Simulation summary

At the GGA-PBEsol level, diffusion of the Al vacancy along the Σ5 (310)[001] symmetric tilt grain boundary in L12 Al3Sc (remark: not checked against measurements) shows a diffusion barrier along [001] of 0.78 eV, a diffusion barrier along [1-30] of 1.46 eV, a lowest-direction migration energy relative to bulk of -0.21 eV and a migration barrier in the easiest direction minus the bulk's, plus the segregation energy of -1.29 eV.
At the optB88-vdW//rev-vdW-DF2 level, MoOCl4(ads) → MoOCl3(ads) + Cl(ads) on the Mo(321) surface (remark: this method puts whole depositions too far uphill) shows a reaction energy at infinite separation of the adsorbed species of -1.64 eV.
At the LAK on r2SCAN geometries level, a Zn atom (bonded to 4 O; 3.31 Å from the defect) at interstitial H (charge -1; as a hydroxyl; nearest metals Zn at 2.3 Å, Ga at 2.4 Å, Zn at 2.9 Å, In at 2.9 Å and Ga at 3.0 Å) in amorphous In-Ga-Zn-O (In:Ga:Zn = 1:2:1) (remark: such values missed their lab check; a learned potential made the glass; metals trap two of the electrons, and in HSE06 such forms are almost never as stable as charge +1; includes a lasting rearrangement of the glass) shows a ⁶⁷Zn quadrupolar coupling constant C_Q of 30.6 MHz.
At the r2SCAN+rVV10 level, the reaction P (adatom) + Ge (top layer) → P (top layer) + Ge (adatom) (an adatom's exchange into the top layer) on 2×1 reconstruction of the clean Ge(001) surface (lateral cell area of 2.56 nm²) (remark: not checked against measurements) shows an Ea of 0.66 eV and a reverse barrier of 0.79 eV.
At the optB88-vdW//r2SCAN+rVV10 level, the reaction [C2H3O2]* + HfCl4 → Cl* + [C2H3O2]HfCl3 at a full inhibitor layer of acetic acid (bound by AcOH + OH* → C2H3O2* + H2O; 3.4 per nm²), less one molecule per cell, on native oxide of tungsten, modeled as amorphous WO3 with 4.1 OH per nm² (slab cell with a surface area of 1.46 nm²) (remark: not checked against measurements; one patch of a glass that a learned potential made) shows a ΔE_rxn (separated reactants → separated products) of -0.13 eV.
At the PBEsol + Landauer transport level, the bcc W(110) / 4 atomic planes of W2N (fcc metal with ordered N in half of its octahedral holes)(001) / bcc W(110) junction (stack listed bottom to top, 8:3:8 surface unit cells, maximum strain 3%, twist between close-packed rows of successive crystals 8° then 8°) (remark: the same calculation in r2SCAN missed its lab check on sharp joins of pure metals; an idealized interface; a layer is distorted or partly rebuilt; a lower structure may exist) shows a specific resistance of 2.42 fΩ m², an average probability of electron reflection of 68.5 % and an areal Landauer conductance of 0.2833 ×10¹⁵ S/m².
At the HSE level, an O vacancy near the interface of amorphous Al2O3 on bixbyite In2O3(001) (d = 1.9 Å from interface 1 into a-Al2O3, local coordination 3 × Al) (remark: one site in one model) shows a M_tot (spin) for charge state +2 of 0.00 μB and a closest Al–Al distance across the vacancy at charge +2 of 3.90 angstrom.
At the a collision-limit estimate on CCSD(T)//PBE0-D3(BJ) level, the gas-phase reaction InMe2(NMe2) → InMe(NMe2) + Me (remark: not checked against measurements) shows an upper-limit estimate of log10(k∞ / s⁻¹) at T = 200 °C of -11.2, an upper-limit estimate of log10(k∞ / s⁻¹) at T = 300 °C of -6.0 and an upper-limit estimate of log10(k∞ / s⁻¹) at T = 400 °C of -2.4.
At the ωB97M-V/SMD//B3LYP-D4 level, the aqueous reaction Si(NH2)2(OH)-NH2 + HF2⁻ (Si–N scission, SiN_x cluster model) (3 additional explicit water molecules, 1 M etchant, associative mechanism) (remark: this method missed its lab check; the change with temperature is unreliable; ωB97M-V's Si-N barriers are far below those from measured etch rates) shows a Gibbs free energy barrier at 80 °C (largest rise from the reactants or any preceding minimum) of 43.9 kJ/mol and a log₁₀(k_TST/s⁻¹) per bond (80 °C, [etchant] = 1 M) of 6.4.
According to ωB97M-V//r2SCAN+rVV10, the reaction H* + H* → H2(g) (recombinative desorption) at two bonded surface atoms (Al-H and N-H) on otherwise adsorbate-free AlN(11-20) surface (lateral cell area of 1.07 nm²) (remark: not checked against measurements) has a reaction energy ΔEr to the isolated products of 0.93 eV, an energy change of reaction up to the adsorbed products of 0.69 eV and an E_des (product) of 0.24 eV.
At the PBE0-D3(BJ)//ωB97X-D3(BJ) level, gaseous Fe(PF3)3 (name: tris(trifluorophosphine)iron) (remark: not checked against measurements) shows a vertical ionisation energy (VIE) of 8.29 eV, an adiabatic IP of 6.96 eV and a vertical EA of 1.69 eV.
At the CCSD(T)//ωB97X-D3(BJ) level, the gas-phase ion-pair formation e⁻ + ReO3Me → ReO3⁻ + CH3⁺ + e⁻ (remark: not checked against measurements) shows a thermochemical threshold at 0 K of 9.74 eV.
At the rev-vdW-DF2//r2SCAN+rVV10 level, the reaction O-H* + Si(OEt)4 → O-Si(OEt)3* + EtOH (first ligand exchange) on OH-terminated amorphous InGaZnO4 (6.9 OH/nm²) (lateral cell area of 1.16 nm²) (remark: r2SCAN+rVV10 missed its lab check on barriers; one patch of a glass that a learned potential made) shows an apparent barrier referenced to separated reactants of -0.43 eV, a reverse activation energy from the adsorbed products of 1.19 eV and an overall kinetic barrier for reaction and desorption (largest cumulative climb between any state and a later one) of 0.70 eV.
At the transition-state theory on rev-vdW-DF2//r2SCAN+rVV10 level, the reaction Hf(MeCp)2Me2 → Hf(MeCp)2Me* + Me* (Hf(MeCp)2Me2 = dimethylbis(methylcyclopentadienyl)hafnium) on a-HfO2 with a surface OH coverage of 6.7 per nm² (at a gas pressure of 10 Pa, in a 1.19 nm² simulation cell) (remark: this method missed its lab check on sticking probabilities; a lower path may exist; crowded by its periodic images; one patch of a glass that a learned potential made; other bonds change too; the product can fall back, so it assumes a further step that takes 1 s; with estimated vibrations) shows a log10(r_net / s⁻¹) per site at 150 °C, competing reactions neglected of -7.9, a log10(r_net / s⁻¹) per site at 250 °C, competing reactions neglected of -8.8, a log10(r_net / s⁻¹) per site at 350 °C, competing reactions neglected of -9.9 and a log10(r_net / s⁻¹) per site at 450 °C, competing reactions neglected of -10.7.
At the B3LYP-D4/C-PCM level, the transition state in the aqueous cleavage of the Si-O bond of Si(CH3)3-OSiH3 (a cluster model of a low-k organosilicate) by acid hydrolysis with H3O⁺ (3 further explicit waters, etchant at 1 mol/L, direct path with no adduct; at this point: Si-O forms, Si-O breaks and 2 H transfers) shows a Si(central)–O(leaving) bond length of 1.863 angstrom, an imaginary frequency magnitude of 67 1/cm, a forming Si–O bond distance of 2.515 angstrom and an attack angle relative to the bond to the leaving group of 176 deg.
According to HISS, a Ga vacancy near the interface of amorphous HfO2 on amorphous InGa3Zn2O8 (3.0 angstroms inside the InGa3Zn2O8 (amorphous) from interface 1) (remark: one site in one model; a metastable level in HSE06; the glass itself may hold the carrier; includes a wider rearrangement of the stack; the same calculation in HSE06 missed its lab check) has an E(0/-1) − EV, with EV of amorphous InGa3Zn2O8 of 2.87 eV.